DFT results

Q: What does HISS give for trigonal Al2Ta4CN (11-20) (P-3m1) (6.0 Å thick layer)?
A: The work function is 3.76 eV.

Q: What does r2SCAN+SOC give for MnP-type iridium monosilicide?
A: The calculated band gap is 0.00 eV.